Calculated properties

Formula, Case, Method, Median speed (heat carriers along the best direction) [km/s], Median lifetime (heat carriers along the best direction) [ps]
beta-InSe, temp. 600 K, r2SCAN+rVV10, 1.3, 19